Computed values

crystal  space group  case  method  DOS within ~0.4 eV of EF [states/eV per atom]
Ti2Nb4CN5  No. 1  O_N defect (site 1 of 5), 1 in 15  hybrid DFT (HSE06)  0.320